Computed values

## Zn6SSe2Te3 (Pm), neutral Zn vacancy (site 3 of 6), 24-atom cell
DFT (LDA) results
remark: doubtful: the moment doesn't fit the electron count, so bands are partly filled on this k-mesh
net spin magnetization integrated over the cell: 0.663 μB
maximum spin magnetic moment on a single atom: 0.132 μB

## NiCo2(001) slab (I41/amd), 10.3 Å thin film
r2SCAN+rVV10 results
magnetization M: 1.5 μB/atom

## SnPb2MgSe4 (P-1), Cl incorporated on the Se sublattice (next to 1 Mg, 3 Pb and 2 Sn), substituted fraction x = 1/16
DFT-HSE06 results
calculated largest energy gap near the Fermi level: 0.795 eV
calculated energy of the lowest unoccupied state relative to the highest occupied state: 0.000 eV

## Co5RhRu2 (P3m1), Fe incorporated on the Ru sublattice (site 1 of 2), x_Fe = 12.5%
DFT-r2SCAN results
electronic DOS in a window of about ±0.4 eV centered on the Fermi energy: 0.993 states/eV per atom
spin polarization around the Fermi energy: -29.08 %
net spin magnetization integrated over the cell: 41.54 μB
maximum spin magnetic moment on a single atom: 2.931 μB